Computed values

- tungsten(IV) selenide, 2D sheet: AM05 E_f -0.51 eV atom⁻¹